First-principles data

r²SCAN+U gives triclinic W₅Li₇O₁₆ in P-1, No. 2 (remark: the magnetic order is undecided) a largest local moment of 0.43 μB and a magnetisation μ0M of 0.00 T.